Relaxed structures from a DFT study of In on Ga's site next to interstitial O in Ga2O3 (C2/m)

They can include metastable forms and reference structures, such as a clean host or a free molecule. Learned potentials proposed many of the starting structures, and made any amorphous part.

A periodic cell (Ga67InO103, charge +1, net moment 1 μB), relaxed in HSE06:
171
Lattice="-3.3664 -4.563 -11.2802 -1.3865 -12.168 5.6401 -10.8923 6.084 -5.6401" pbc="T T T"
Ga -13.554 1.528 -15.254
O -13.078 -4.576 -13.496
O -13.125 -1.52 -13.48
O -13.078 1.535 -13.488
Ga -10.194 -3.057 -12.946
Ga -10.205 -0.027 -12.945
O -9.21 -4.579 -12.668
O -9.212 -1.54 -12.648
Ga -13.437 -6.091 -12.329
Ga -13.392 -3.067 -12.331
Ga -13.393 0.024 -12.324
O -11.545 -6.093 -11.651
O -5.387 -4.53 -11.699
O -11.543 -3.036 -11.654
O -11.547 -0.015 -11.646
O -13.6 -7.608 -10.923
O -7.418 -6.074 -10.932
O -13.592 -4.568 -10.927
O -7.454 -3.051 -10.918
O -13.622 -1.523 -10.93
Ga -5.496 -5.957 -10.404
Ga -11.725 -10.665 -10.239
Ga -11.706 -7.608 -10.235
Ga -11.715 -4.558 -10.243
Ga -5.568 -3.003 -10.23
Ga -11.71 -1.52 -10.246
Ga -11.716 1.531 -10.236
O -9.807 -4.531 -9.972
O -9.782 -7.606 -9.894
O -3.666 -6.091 -9.888
O -9.801 -1.511 -9.913
O -9.814 1.519 -9.89
Ga -8.823 -9.165 -9.674
Ga -8.82 -6.048 -9.68
Ga -8.81 -3.029 -9.622
Ga -8.812 0.004 -9.619
O -12.064 -12.185 -9.074
O -12.064 -9.145 -9.102
O -12.062 -6.071 -9.103
O -5.88 -4.573 -9.112
O -12.064 -3.03 -9.087
O -5.908 -1.508 -9.071
O -12.067 0.001 -9.097
O -12.05 3.052 -9.071
O -5.797 -7.598 -8.913
O -7.106 -7.602 -8.696
O -8.434 -9.33 -7.894
O -8.435 -5.88 -7.898
O -8.346 -2.994 -7.85
O -8.354 -12.215 -7.842
O -8.357 0.021 -7.845
Ga -5.448 -13.69 -7.296
Ga -5.472 -10.665 -7.317
Ga -11.653 -9.164 -7.321
Ga -11.65 -6.051 -7.323
Ga -5.476 -4.542 -7.32
Ga -11.615 -3.025 -7.309
Ga -5.452 -1.51 -7.296
Ga -11.563 -0.006 -7.347
Ga -11.577 3.047 -7.311
O -4.461 -12.168 -7.03
O -10.641 -10.668 -6.989
O -4.413 -9.185 -7.006
O -10.754 -7.608 -7.043
Ga -5.236 -7.603 -6.969
O -4.413 -6.019 -7.001
O -10.645 -4.543 -6.999
O -4.469 -3.037 -7.026
O -10.601 -1.521 -7.021
O -10.615 1.522 -6.991
O -10.61 4.568 -6.992
Ga -8.685 -13.718 -6.686
Ga -8.718 -10.728 -6.654
In -8.705 -7.604 -6.713
Ga -8.721 -4.478 -6.66
Ga -2.563 -3.035 -6.681
Ga -8.687 -1.493 -6.69
Ga -8.687 1.527 -6.678
O -6.79 -13.693 -5.998
O -6.789 -10.659 -6.002
O -12.957 -9.139 -5.99
O -12.961 -6.068 -5.999
O -6.791 -4.549 -6.005
O -6.796 -1.508 -6.003
O -6.797 1.521 -5.996
O -6.699 -7.603 -5.897
O -8.848 -12.188 -5.268
O -2.705 -4.558 -5.276
O -8.853 -3.017 -5.276
O -2.712 -1.522 -5.281
O -8.857 0.009 -5.278
O -8.854 3.037 -5.273
O -8.835 -9.214 -5.213
O -8.835 -5.993 -5.218
Ga -6.94 -12.164 -4.593
Ga -13.092 -7.606 -4.613
Ga -6.944 -3.032 -4.603
Ga -6.956 0 -4.592
Ga -6.958 3.033 -4.59
Ga -6.956 -9.143 -4.531
Ga -6.957 -6.061 -4.536
O -5.041 -15.209 -4.272
O -5.029 -12.171 -4.274
O -5.029 -9.125 -4.265
O -11.171 -7.601 -4.277
O -5.028 -6.09 -4.257
O -11.197 -4.553 -4.259
O -5.034 -3.041 -4.268
O -11.191 -1.518 -4.277
O -5.043 -0.005 -4.262
O -11.194 1.529 -4.248
Ga -4.043 -13.691 -3.98
Ga -4.04 -10.651 -3.984
Ga -10.207 -9.134 -3.959
Ga -10.205 -6.068 -3.963
Ga -4.047 -4.562 -3.982
Ga -10.2 -3.038 -3.979
Ga -4.047 -1.522 -3.983
Ga -10.192 -0.007 -3.979
Ga -10.175 3.042 -3.978
Ga -4.032 -7.61 -3.949
O -7.273 -10.665 -3.412
O -7.312 -7.602 -3.404
O -7.275 -4.535 -3.422
O -7.295 -1.523 -3.443
O -7.305 1.515 -3.434
O -3.588 -13.69 -2.205
O -3.591 -10.647 -2.206
O -9.753 -9.122 -2.189
O -3.583 -7.615 -2.188
O -9.746 -6.081 -2.193
O -3.583 -4.561 -2.203
O -9.728 -3.04 -2.211
O -3.576 -1.532 -2.207
O -3.593 1.51 -2.215
Ga -6.848 -1.528 -1.672
Ga -6.83 -10.647 -1.637
Ga -6.843 -7.601 -1.635
Ga -6.836 -4.554 -1.649
O -5.844 -12.167 -1.358
O -5.848 -9.12 -1.365
O -5.846 -6.078 -1.382
O -11.975 -4.553 -1.373
O -5.843 -3.037 -1.35
Ga -3.946 -6.097 -1.065
Ga -3.94 -3.043 -1.059
Ga -3.942 0.003 -1.079
Ga -3.94 -12.169 -1.048
Ga -3.941 -9.137 -1.036
Ga -10.075 -7.6 -1.04
Ga -10.065 -4.554 -1.044
O -2.054 -9.12 -0.357
O -8.194 -7.613 -0.358
O -2.026 -6.113 -0.416
O -8.181 -4.563 -0.366
O -2.017 -3.042 -0.317
O -4.105 -10.639 0.362
O -4.095 -7.595 0.371
O -10.245 -6.095 0.364
O -4.056 -4.571 0.352
Ga -2.131 -4.689 0.878
Ga -2.212 -10.649 1.037
Ga -2.213 -7.643 1.053
O -6.446 -6.117 1.314
O -6.436 -9.134 1.368
Ga -5.446 -10.65 1.653
Ga -5.447 -7.617 1.666
O -2.541 -12.173 2.187
O -2.556 -9.137 2.213
O -2.518 -6.069 2.172
Ga -2.046 -12.152 3.937

A periodic cell (Ga67InO103), relaxed in HSE06:
171
Lattice="-3.3664 -4.563 -11.2802 -1.3865 -12.168 5.6401 -10.8923 6.084 -5.6401" pbc="T T T"
Ga -13.548 1.486 -15.281
O -13.095 -4.571 -13.492
O -13.113 -1.575 -13.481
O -13.072 1.348 -13.527
Ga -10.202 -3.043 -12.935
Ga -10.209 -0.007 -12.938
O -9.205 -4.558 -12.651
O -9.211 -1.525 -12.651
Ga -13.417 -6.095 -12.363
Ga -13.448 -3.076 -12.313
Ga -13.45 -0.08 -12.312
O -11.534 -6.077 -11.662
O -5.403 -4.558 -11.643
O -11.543 -3.051 -11.639
O -11.539 -0.033 -11.629
O -13.568 -7.595 -11.017
O -7.46 -6.084 -10.918
O -13.6 -4.566 -10.914
O -7.455 -3.037 -10.912
O -13.606 -1.548 -10.912
Ga -11.682 -10.67 -10.258
Ga -11.69 -7.606 -10.248
Ga -5.574 -6.096 -10.239
Ga -11.696 -4.558 -10.249
Ga -5.577 -3.045 -10.228
Ga -11.696 -1.528 -10.229
Ga -11.685 1.496 -10.195
O -9.775 -7.594 -9.939
O -3.669 -6.103 -9.93
O -9.781 -4.558 -9.914
O -9.781 -1.526 -9.902
O -9.779 1.507 -9.878
Ga -8.824 -9.13 -9.624
Ga -8.8 -6.079 -9.618
Ga -8.797 -3.044 -9.614
Ga -8.79 -0.01 -9.61
O -12.034 -12.175 -9.079
O -11.883 -9.162 -9.114
O -5.921 -7.613 -9.072
O -12.017 -6.068 -9.108
O -5.942 -4.582 -9.099
O -12.043 -3.044 -9.077
O -5.906 -1.497 -9.095
O -12.022 -0.022 -9.055
O -12.055 3.036 -9.055
O -13.761 -8.033 -8.296
O -8.343 -12.174 -7.845
O -8.373 -9.125 -7.848
O -8.348 -6.084 -7.843
O -8.34 -3.047 -7.841
O -8.338 -0.003 -7.833
Ga -5.454 -10.66 -7.3
Ga -11.577 -9.125 -7.303
Ga -5.461 -7.624 -7.298
Ga -11.623 -6.087 -7.32
Ga -5.53 -4.606 -7.32
Ga -11.594 -3.045 -7.303
Ga -5.495 -1.479 -7.312
Ga -11.583 -0.006 -7.281
Ga -11.592 3.044 -7.284
O -4.448 -12.174 -7.046
O -10.603 -10.66 -7.001
O -4.471 -9.141 -7.007
O -10.614 -7.59 -7.011
O -4.488 -6.095 -7.009
O -10.618 -4.571 -7.015
O -4.619 -3.057 -7.04
O -10.599 -1.53 -7.002
O -10.604 1.522 -6.999
O -10.601 4.567 -7.011
Ga -8.686 -13.686 -6.677
Ga -8.695 -10.648 -6.693
Ga -8.702 -7.605 -6.689
Ga -8.71 -4.568 -6.685
In -2.585 -3.088 -6.656
Ga -8.691 -1.524 -6.682
Ga -8.696 1.524 -6.679
O -6.784 -13.692 -6.009
O -6.807 -10.644 -6.015
O -6.809 -7.615 -6.006
O -12.967 -6.074 -6.019
O -6.829 -4.585 -5.995
O -6.816 -1.508 -5.991
O -6.819 1.544 -5.992
O -12.846 -9.148 -5.921
O -8.846 -12.17 -5.28
O -8.859 -9.126 -5.28
O -8.863 -6.089 -5.281
O -8.851 -3.042 -5.29
O -8.859 0.006 -5.271
O -8.86 3.051 -5.267
O -2.702 -4.684 -5.2
O -2.704 -1.434 -5.198
Ga -6.956 -12.153 -4.613
Ga -6.965 -9.118 -4.603
Ga -13.085 -7.6 -4.557
Ga -6.975 -6.085 -4.599
Ga -6.955 -3.041 -4.605
Ga -6.971 0.001 -4.59
Ga -6.971 3.038 -4.586
O -5.034 -12.148 -4.364
O -5.05 -15.238 -4.253
O -5.051 -9.125 -4.267
O -11.18 -7.604 -4.255
O -5.066 -6.094 -4.266
O -11.178 -4.559 -4.28
O -5.025 -3.047 -4.285
O -11.185 -1.517 -4.28
O -11.195 1.515 -4.267
Ga -4.071 -13.702 -4.17
O -5.06 0.004 -4.238
Ga -4.054 -10.643 -3.97
Ga -10.193 -9.128 -3.976
Ga -4.065 -7.606 -3.985
Ga -10.197 -6.083 -3.985
Ga -10.193 -3.035 -4.006
Ga -10.201 0.002 -3.981
Ga -10.205 3.031 -3.972
Ga -4.075 -4.586 -3.949
Ga -4.074 -1.513 -3.939
O -7.297 -10.637 -3.444
O -7.315 -7.601 -3.44
O -7.292 -4.556 -3.446
O -7.287 -1.526 -3.439
O -7.301 1.518 -3.427
O -9.707 -3.044 -2.251
O -4.085 -13.379 -2.205
O -3.63 -10.586 -2.183
O -9.736 -9.125 -2.199
O -3.591 -7.57 -2.214
O -9.732 -6.089 -2.215
O -3.594 -4.554 -2.19
O -3.587 -1.516 -2.183
O -3.587 1.524 -2.188
Ga -6.878 -10.599 -1.661
Ga -6.847 -7.58 -1.669
Ga -6.828 -4.55 -1.676
Ga -6.824 -1.515 -1.667
O -5.863 -9.096 -1.367
O -5.844 -6.071 -1.389
O -11.975 -4.55 -1.362
O -5.835 -3.035 -1.391
O -5.926 -12.114 -1.299
Ga -3.942 -9.061 -1.055
Ga -10.041 -4.56 -1.087
Ga -10.076 -7.603 -1.044
Ga -3.937 -6.064 -1.037
Ga -3.934 -3.037 -1.03
Ga -3.928 0.004 -1.03
Ga -4.005 -12.001 -0.9
O -2.046 -9.12 -0.365
O -8.186 -7.6 -0.37
O -2.043 -6.082 -0.357
O -8.169 -4.564 -0.392
O -2.045 -3.046 -0.355
O -4.111 -10.591 0.417
O -4.092 -7.6 0.356
O -10.224 -6.075 0.354
O -4.099 -4.562 0.368
Ga -2.202 -7.596 1.042
Ga -2.188 -10.628 1.055
Ga -2.214 -4.566 1.055
O -6.399 -6.106 1.336
O -6.439 -9.124 1.374
Ga -5.475 -10.64 1.699
Ga -5.43 -7.617 1.662
O -2.511 -12.145 2.214
O -2.541 -9.116 2.198
O -2.554 -6.088 2.207
Ga -2.073 -12.156 3.993
Ga -2.085 -9.124 3.967

A periodic cell (Ga67InO103, charge -2), relaxed in HSE06:
171
Lattice="-3.3664 -4.563 -11.2802 -1.3865 -12.168 5.6401 -10.8923 6.084 -5.6401" pbc="T T T"
Ga -13.74 -1.519 -15.274
Ga -13.469 1.582 -15.269
O -13.114 -4.584 -13.477
O -13.187 -1.54 -13.517
O -13.125 1.492 -13.482
Ga -10.246 -3.109 -12.932
Ga -10.34 -0.126 -12.921
O -9.214 -4.596 -12.654
O -9.266 -1.598 -12.639
Ga -13.458 -6.093 -12.312
Ga -13.531 -3.051 -12.345
Ga -13.566 -0.039 -12.34
O -11.539 -6.092 -11.65
O -5.387 -4.528 -11.689
O -11.605 -3.064 -11.66
O -11.685 -0.092 -11.641
O -13.574 -7.599 -10.913
O -7.402 -6.074 -10.919
O -13.628 -4.578 -10.92
O -7.468 -3.051 -10.912
Ga -5.452 -6.02 -10.332
Ga -11.724 -4.556 -10.263
Ga -11.722 1.522 -10.298
Ga -11.611 -10.628 -10.23
Ga -11.637 -7.615 -10.208
Ga -5.543 -3.025 -10.239
Ga -11.784 -1.524 -10.242
O -3.522 -5.961 -10.098
O -9.808 -4.534 -9.955
O -9.722 -7.585 -9.86
O -9.848 -1.513 -9.91
O -9.857 1.527 -9.753
Ga -8.772 -6.033 -9.648
Ga -8.83 -3.018 -9.624
Ga -8.866 0.002 -9.587
Ga -8.615 -9.076 -9.441
O -5.244 -7.538 -9.269
O -12.028 -12.163 -9.073
O -12.007 -9.147 -9.063
O -12.058 -6.065 -9.105
O -5.845 -4.547 -9.111
O -12.079 -3.041 -9.083
O -5.886 -1.523 -9.074
O -12.095 0.009 -9.092
O -12.085 3.047 -9.131
O -7.26 -8.428 -8.203
O -8.3 -5.86 -7.899
O -8.365 -2.979 -7.853
O -8.433 -12.209 -7.819
O -9.387 -9.42 -7.76
O -8.342 0.021 -7.829
Ga -5.65 -7.699 -7.446
Ga -11.569 3.054 -7.383
Ga -5.45 -13.697 -7.296
Ga -5.538 -10.654 -7.314
Ga -11.36 -9.21 -7.324
Ga -11.668 -6.021 -7.317
Ga -5.456 -4.584 -7.313
Ga -11.605 -3.004 -7.31
Ga -5.432 -1.544 -7.3
Ga -11.601 0.026 -7.329
O -10.566 4.566 -7.09
O -4.492 -12.163 -7.011
O -4.534 -9.155 -7.02
O -4.568 -6.149 -7.022
O -10.633 -4.522 -7.017
O -4.444 -3.061 -7.024
O -10.609 -1.491 -7.026
O -10.599 1.533 -7.043
O -10.769 -7.506 -6.904
In -8.66 -7.643 -6.773
Ga -8.729 -13.734 -6.678
Ga -8.702 -4.495 -6.666
Ga -2.507 -3.054 -6.709
Ga -8.685 -1.491 -6.684
O -10.845 -10.879 -6.644
Ga -8.878 -10.777 -6.572
Ga -8.705 1.538 -6.646
O -6.807 -13.699 -6.007
O -6.886 -10.678 -6.023
O -12.912 -9.143 -6.031
O -12.982 -6.041 -5.995
O -6.784 -4.506 -5.997
O -6.777 -1.52 -6.005
O -6.799 1.518 -5.983
O -6.704 -7.573 -5.817
O -2.787 -7.652 -5.279
O -2.739 -4.572 -5.304
O -8.853 -3.018 -5.275
O -2.711 -1.516 -5.3
O -8.825 -0.03 -5.277
O -8.881 -12.242 -5.217
O -8.866 -9.234 -5.161
O -8.838 -5.975 -5.228
O -8.881 3.037 -5.246
Ga -13.072 -7.624 -4.655
Ga -6.966 -12.166 -4.597
Ga -6.985 -9.116 -4.554
Ga -6.955 -6.08 -4.559
Ga -6.935 -3.047 -4.605
Ga -6.944 -0.012 -4.6
Ga -6.998 3.036 -4.572
O -11.117 1.412 -4.396
O -5.004 -15.18 -4.287
O -5.047 -12.163 -4.278
O -11.198 -4.579 -4.259
O -5.025 -3.027 -4.265
O -11.174 -1.561 -4.278
O -5.038 0 -4.272
O -5.074 -9.15 -4.223
O -11.177 -7.609 -4.225
O -5.045 -6.057 -4.224
Ga -4.031 -13.662 -3.988
Ga -4.063 -10.647 -3.971
Ga -4.115 -7.609 -3.978
Ga -10.185 -6.087 -3.964
Ga -4.041 -4.552 -3.978
Ga -10.194 -3.073 -3.977
Ga -4.032 -1.513 -3.99
Ga -10.162 -0.058 -3.977
Ga -10.214 -9.136 -3.904
O -7.282 -10.669 -3.418
O -7.34 -7.6 -3.371
O -7.269 -4.539 -3.413
O -7.288 -1.532 -3.438
O -7.308 1.491 -3.431
O -3.598 -13.675 -2.211
O -3.601 -10.651 -2.196
O -3.612 -7.616 -2.206
O -9.717 -6.077 -2.191
O -3.586 -4.567 -2.211
O -9.737 -3.041 -2.203
O -3.598 -1.51 -2.218
O -3.611 1.507 -2.207
O -9.707 -9.118 -2.15
Ga -6.832 -1.552 -1.663
Ga -6.852 -10.655 -1.645
Ga -6.838 -7.608 -1.625
Ga -6.787 -4.563 -1.643
O -5.858 -12.174 -1.363
O -5.86 -9.138 -1.351
O -5.824 -6.096 -1.397
O -11.967 -4.56 -1.377
O -5.81 -3.039 -1.355
Ga -3.929 -0.013 -1.051
Ga -3.957 -12.169 -1.036
Ga -3.947 -9.122 -1.038
Ga -10.066 -7.595 -1.004
Ga -3.926 -6.081 -1.036
Ga -10.036 -4.558 -1.035
Ga -3.889 -3.047 -1.05
O -2.014 -3.007 -0.483
O -2.049 -9.125 -0.365
O -2.039 -6.109 -0.391
O -8.138 -4.529 -0.365
O -8.172 -7.603 -0.331
O -4.12 -10.634 0.371
O -4.097 -7.63 0.37
O -10.158 -6.039 0.356
O -4.03 -4.555 0.35
Ga -2.223 -10.658 1.049
Ga -2.198 -7.629 1.032
Ga -2.16 -4.578 1.021
O -6.33 -6.047 1.263
O -6.455 -9.122 1.38
Ga -5.463 -10.633 1.662
Ga -5.462 -7.593 1.662
O -2.55 -12.185 2.186
O -2.551 -9.143 2.21
O -2.526 -6.128 2.166
Ga -2.051 -12.166 3.945

A periodic cell (Ga67InO103, charge +1, net moment 1 μB), relaxed in DD-r2SCAN (26.5% exact exchange):
171
Lattice="-3.3153 -4.5262 -11.2031 -1.3831 -12.0698 5.6015 -10.7797 6.0349 -5.6015" pbc="T T T"
Ga -13.394 1.516 -15.146
O -12.922 -4.54 -13.4
O -12.972 -1.507 -13.385
O -12.922 1.524 -13.393
Ga -10.081 -3.033 -12.855
Ga -10.093 -0.028 -12.855
O -9.1 -4.543 -12.579
O -9.102 -1.528 -12.561
Ga -13.289 -6.043 -12.241
Ga -13.243 -3.043 -12.245
Ga -13.244 0.025 -12.237
O -11.414 -6.044 -11.564
O -5.314 -4.494 -11.61
O -11.413 -3.011 -11.568
O -11.417 -0.015 -11.56
O -7.332 -6.028 -10.852
O -13.45 -4.531 -10.853
O -13.48 -1.511 -10.858
O -13.457 -7.546 -10.849
O -7.368 -3.029 -10.843
Ga -5.427 -5.913 -10.325
Ga -11.601 -10.581 -10.169
Ga -11.582 -7.546 -10.162
Ga -11.592 -4.52 -10.171
Ga -5.499 -2.982 -10.159
Ga -11.585 -1.508 -10.174
Ga -11.591 1.518 -10.164
O -9.704 -4.49 -9.898
O -9.677 -7.545 -9.819
O -3.612 -6.042 -9.816
O -9.695 -1.499 -9.84
O -9.708 1.505 -9.818
Ga -8.726 -9.095 -9.607
Ga -8.723 -5.995 -9.613
Ga -8.706 -3.003 -9.552
Ga -8.708 0.004 -9.55
O -11.945 -12.088 -9.01
O -11.944 -9.072 -9.038
O -11.943 -6.021 -9.038
O -5.816 -4.539 -9.046
O -11.947 -3.005 -9.022
O -5.845 -1.498 -9.006
O -11.948 0.001 -9.031
O -11.93 3.027 -9.007
O -5.707 -7.539 -8.862
O -7.011 -7.541 -8.638
O -8.254 -12.117 -7.786
O -8.329 -9.259 -7.843
O -8.331 -5.828 -7.847
O -8.246 -2.969 -7.794
O -8.257 0.02 -7.789
Ga -5.415 -10.58 -7.265
Ga -11.541 -9.092 -7.27
Ga -11.538 -6.001 -7.27
Ga -5.419 -4.504 -7.267
Ga -11.5 -3 -7.257
Ga -11.448 -0.006 -7.294
Ga -11.462 3.022 -7.259
Ga -5.391 -13.58 -7.244
Ga -5.395 -1.498 -7.243
O -4.406 -12.071 -6.981
O -4.357 -9.115 -6.959
O -10.645 -7.547 -6.997
O -4.358 -5.968 -6.954
O -10.532 -4.507 -6.952
O -4.414 -3.012 -6.977
O -10.488 -1.509 -6.974
O -10.529 -10.581 -6.943
Ga -5.171 -7.542 -6.922
O -10.502 1.509 -6.945
O -10.496 4.53 -6.946
In -8.612 -7.543 -6.671
Ga -8.591 -13.607 -6.636
Ga -8.624 -10.64 -6.606
Ga -8.628 -4.443 -6.613
Ga -2.528 -3.01 -6.631
Ga -8.593 -1.481 -6.64
Ga -8.593 1.515 -6.631
O -6.715 -13.583 -5.95
O -6.713 -10.573 -5.954
O -12.828 -6.019 -5.951
O -6.715 -4.512 -5.957
O -6.719 -1.496 -5.954
O -12.824 -9.065 -5.942
O -6.624 -7.542 -5.859
O -6.721 1.509 -5.949
O -8.759 -12.091 -5.233
O -8.747 -9.14 -5.181
O -8.747 -5.943 -5.186
O -2.675 -4.522 -5.24
O -8.764 -2.992 -5.24
O -2.682 -1.509 -5.245
O -8.766 0.009 -5.243
O -8.763 3.012 -5.241
Ga -6.87 -12.067 -4.559
Ga -12.964 -7.544 -4.579
Ga -6.874 -3.007 -4.569
Ga -6.885 0 -4.558
Ga -6.887 3.009 -4.559
Ga -6.885 -9.071 -4.502
Ga -6.886 -6.011 -4.507
O -4.988 -15.087 -4.237
O -4.977 -12.073 -4.238
O -4.977 -9.051 -4.231
O -11.062 -7.54 -4.243
O -4.976 -6.042 -4.223
O -11.088 -4.516 -4.224
O -4.982 -3.017 -4.231
O -11.08 -1.505 -4.242
O -4.991 -0.005 -4.226
O -11.079 1.517 -4.215
Ga -3.992 -10.565 -3.953
Ga -3.998 -4.525 -3.95
Ga -3.995 -13.581 -3.949
Ga -10.101 -9.061 -3.932
Ga -3.982 -7.549 -3.918
Ga -10.099 -6.018 -3.934
Ga -10.093 -3.013 -3.949
Ga -3.999 -1.509 -3.95
Ga -10.083 -0.008 -3.948
Ga -10.064 3.017 -3.948
O -7.208 -10.579 -3.386
O -7.244 -7.54 -3.382
O -7.209 -4.499 -3.396
O -7.229 -1.51 -3.416
O -7.24 1.503 -3.407
O -3.543 -13.579 -2.186
O -3.547 -10.561 -2.188
O -9.649 -9.05 -2.174
O -3.538 -7.554 -2.17
O -9.642 -6.032 -2.177
O -3.539 -4.524 -2.184
O -9.626 -3.016 -2.193
O -3.531 -1.519 -2.187
O -3.548 1.497 -2.196
Ga -6.787 -1.516 -1.657
Ga -6.768 -10.561 -1.624
Ga -6.781 -7.539 -1.625
Ga -6.775 -4.517 -1.636
O -5.789 -9.046 -1.357
O -5.787 -6.028 -1.372
O -11.859 -4.517 -1.364
O -5.787 -12.069 -1.349
O -5.785 -3.012 -1.338
Ga -3.905 -6.048 -1.053
Ga -3.901 0.004 -1.066
Ga -3.902 -12.07 -1.036
Ga -3.902 -9.063 -1.025
Ga -9.977 -7.54 -1.033
Ga -9.968 -4.518 -1.035
Ga -3.899 -3.019 -1.046
O -8.115 -7.552 -0.352
O -2.005 -6.064 -0.405
O -8.102 -4.526 -0.357
O -2.033 -9.046 -0.348
O -1.996 -3.017 -0.311
O -4.071 -10.552 0.359
O -4.06 -7.533 0.368
O -10.152 -6.046 0.358
O -4.021 -4.531 0.354
Ga -2.114 -4.647 0.88
Ga -2.196 -10.563 1.033
Ga -2.196 -7.579 1.047
O -6.394 -6.072 1.31
O -6.381 -9.061 1.364
Ga -5.394 -10.564 1.647
Ga -5.394 -7.557 1.658
O -2.531 -12.075 2.176
O -2.545 -9.062 2.201
O -2.505 -6.019 2.161
Ga -2.041 -12.054 3.913

A periodic cell (Ga67InO103), relaxed in DD-r2SCAN (26.5% exact exchange):
171
Lattice="-3.3153 -4.5262 -11.2031 -1.3831 -12.0698 5.6015 -10.7797 6.0349 -5.6015" pbc="T T T"
Ga -13.388 1.475 -15.177
O -12.94 -4.535 -13.399
O -12.957 -1.563 -13.389
O -12.913 1.332 -13.437
Ga -10.096 -0.007 -12.851
Ga -10.089 -3.019 -12.847
O -9.094 -4.522 -12.568
O -9.1 -1.514 -12.568
Ga -13.268 -6.045 -12.274
Ga -13.297 -3.051 -12.228
Ga -13.299 -0.079 -12.227
O -11.403 -6.029 -11.577
O -5.329 -4.521 -11.56
O -11.411 -3.028 -11.556
O -11.406 -0.034 -11.545
O -13.425 -7.535 -10.934
O -7.372 -6.035 -10.848
O -13.456 -4.53 -10.843
O -7.369 -3.012 -10.841
O -13.461 -1.537 -10.84
Ga -11.552 -10.586 -10.189
Ga -11.564 -7.547 -10.175
Ga -5.505 -6.047 -10.171
Ga -11.569 -4.523 -10.179
Ga -5.508 -3.02 -10.159
Ga -11.57 -1.517 -10.159
Ga -11.558 1.483 -10.127
O -9.667 -7.532 -9.871
O -3.619 -6.053 -9.86
O -9.674 -4.522 -9.843
O -9.674 -1.515 -9.831
O -9.671 1.494 -9.805
Ga -8.72 -9.056 -9.56
Ga -8.694 -6.03 -9.552
Ga -8.692 -3.02 -9.547
Ga -8.685 -0.011 -9.543
O -11.748 -9.094 -9.051
O -11.91 -12.079 -9.017
O -5.857 -7.55 -9.009
O -11.898 -6.02 -9.044
O -5.879 -4.545 -9.037
O -11.922 -3.021 -9.014
O -5.842 -1.484 -9.033
O -11.901 -0.023 -8.992
O -11.936 3.012 -8.994
O -13.597 -7.981 -8.229
O -8.241 -12.077 -7.791
O -8.274 -9.051 -7.797
O -8.247 -6.034 -7.79
O -8.239 -3.022 -7.786
O -8.237 -0.004 -7.779
Ga -11.458 -9.053 -7.251
Ga -11.505 -6.039 -7.27
Ga -5.471 -4.569 -7.271
Ga -11.477 -3.021 -7.254
Ga -5.439 -1.465 -7.263
Ga -5.394 -10.574 -7.25
Ga -5.401 -7.562 -7.249
Ga -11.466 -0.006 -7.232
Ga -11.475 3.02 -7.236
O -4.392 -12.076 -6.999
O -10.488 -10.576 -6.954
O -4.414 -9.067 -6.961
O -10.499 -7.529 -6.965
O -4.43 -6.045 -6.964
O -10.504 -4.535 -6.969
O -4.564 -3.031 -6.997
O -10.485 -1.518 -6.957
O -10.49 1.509 -6.954
O -10.486 4.53 -6.966
Ga -8.591 -13.576 -6.63
Ga -8.6 -10.562 -6.648
Ga -8.607 -7.543 -6.644
Ga -8.615 -4.531 -6.638
In -2.546 -3.062 -6.617
Ga -8.597 -1.512 -6.634
Ga -8.602 1.512 -6.633
O -6.707 -13.583 -5.963
O -6.732 -10.555 -5.972
O -6.732 -7.553 -5.962
O -12.834 -6.027 -5.976
O -12.708 -9.078 -5.874
O -6.751 -4.547 -5.949
O -6.739 -1.496 -5.946
O -6.742 1.531 -5.947
O -8.762 -3.018 -5.256
O -8.756 -12.072 -5.247
O -8.77 -9.051 -5.248
O -8.772 -6.04 -5.248
O -2.67 -4.648 -5.171
O -2.673 -1.42 -5.174
O -8.769 0.006 -5.239
O -8.77 3.026 -5.236
Ga -6.888 -12.053 -4.582
Ga -6.893 -9.044 -4.573
Ga -6.903 -6.036 -4.568
Ga -6.883 -3.017 -4.574
Ga -6.899 0.001 -4.559
Ga -6.897 3.013 -4.555
Ga -12.954 -7.539 -4.529
O -4.987 -12.043 -4.336
O -4.972 -3.023 -4.255
O -4.995 -15.113 -4.216
O -4.999 -9.05 -4.235
O -11.069 -7.542 -4.222
O -5.013 -6.046 -4.234
O -11.068 -4.523 -4.247
O -11.074 -1.505 -4.246
O -5.006 0.004 -4.208
O -11.084 1.503 -4.235
Ga -4.029 -13.584 -4.136
Ga -4.014 -7.544 -3.956
Ga -10.089 -6.034 -3.957
Ga -10.086 -3.011 -3.975
Ga -10.093 0.002 -3.952
Ga -4.004 -10.555 -3.942
Ga -10.085 -9.055 -3.949
Ga -4.024 -4.549 -3.923
Ga -4.024 -1.502 -3.914
Ga -10.096 3.007 -3.945
O -7.233 -10.549 -3.42
O -7.249 -7.54 -3.416
O -7.226 -4.52 -3.422
O -7.22 -1.514 -3.415
O -7.234 1.505 -3.403
O -4.025 -13.263 -2.207
O -3.585 -10.5 -2.169
O -9.632 -9.053 -2.184
O -3.545 -7.509 -2.199
O -9.629 -6.04 -2.2
O -3.547 -4.518 -2.176
O -9.606 -3.02 -2.231
O -3.54 -1.504 -2.171
O -3.541 1.511 -2.174
Ga -6.817 -10.512 -1.651
Ga -6.784 -7.518 -1.659
Ga -6.765 -4.512 -1.665
Ga -6.763 -1.503 -1.655
O -5.802 -9.023 -1.36
O -5.784 -6.022 -1.383
O -11.858 -4.514 -1.353
O -5.775 -3.01 -1.385
O -5.866 -12.015 -1.297
Ga -9.944 -4.525 -1.075
Ga -3.901 -8.988 -1.046
Ga -9.977 -7.543 -1.038
Ga -3.895 -6.015 -1.03
Ga -3.892 -3.013 -1.025
Ga -3.887 0.003 -1.023
Ga -3.968 -11.905 -0.896
O -2.023 -9.047 -0.359
O -8.105 -7.54 -0.365
O -2.02 -6.033 -0.351
O -8.088 -4.527 -0.386
O -2.022 -3.021 -0.35
O -10.128 -6.025 0.348
O -4.075 -10.504 0.41
O -4.055 -7.539 0.35
O -4.062 -4.525 0.361
Ga -2.172 -10.542 1.047
Ga -2.184 -7.535 1.036
Ga -2.196 -4.529 1.048
O -6.339 -6.059 1.325
O -6.382 -9.051 1.367
Ga -5.42 -10.555 1.687
Ga -5.374 -7.558 1.651
O -2.499 -12.048 2.198
O -2.529 -9.042 2.185
O -2.541 -6.039 2.193
Ga -2.077 -9.051 3.94
Ga -2.065 -12.058 3.964
